DFT results

ordered Ta2V3Sn0.5Si0.5 in P-3m1, No. 164 / PBEsol / mean atomic volume: 15 Å³/atom
PdCoSn in P4/nmm, No. 129 / r²SCAN (remark: doubtful) / mean atomic volume: 17 Å³/atom
KCrTeO6 in P312, No. 149, at p = 5 GPa / r²SCAN / mean atomic volume: 13 Å³/atom
ordered In0.2Al0.8Sb0.4As0.6 in I-4m2, No. 119 / PBEsol / mean atomic volume: 26 Å³/atom